When Rb2SnO3 [Cmcm] is calculated with r2SCAN, of the electrons alone, at long wavelengths, the index of refraction (n) is 1.741 and the optical anisotropy Δn is 0.092.

We ran r2SCAN+rVV10 on chalcopyrite cadmium silicon arsenide and found that its average electron effective mass is 0.09 m0.

When CaTl3 [I4/mmm] is calculated with r2SCAN meta-GGA, the theoretical energy band gap is 0.00 eV. In experiments on CaTl3 (Pm-3m), the band gap is 0 eV (a metal, no gap).

We ran r2SCAN meta-GGA on Li3Ga2 [R-3m] and found that its ΔHf is -0.35 eV/atom.

We ran DFT (PBE) on BiVO4 [Cmcm] and found that its mass density is 5.36 g cm⁻³, its energy relative to competing phases is 29 meV atom⁻¹ and its cohesive energy is 5.35 eV/atom. In the lab, BiVO4 (pucherite, Pbcn) shows a density of 6.69 g/cm³.

We ran r2SCAN meta-GGA on LiBH4 (lithium borohydride) [F-43m] and found that its ΔHf is -0.31 eV/atom. Measurements on LiBH4 (Pnma) find a formation enthalpy of -194.2 kJ/mol.

When K2ThAs2O6 [R-3m] is calculated with HSE06, on the structure from r2SCANh, of the electrons alone, at long wavelengths, the refractive index n (HSE06) is 1.786 and the birefringence Δn calculated with HSE06 is 0.226.

When BeSnF4 [C2221] is calculated with r2SCAN meta-GGA, the high-frequency relative permittivity is 2.47, the frequency of the lowest-lying optic mode at the zone centre is 44 cm⁻¹ and the maximum zone-center phonon frequency with LO-TO splitting is 902 cm⁻¹.